Calculated properties

| Formula | Symmetry | Functional | Volume per atom [Å³ per atom] |
|---|---|---|---|
| NbCo2Pt | P4/mmm, #123 | r2SCAN+rVV10 | 13 |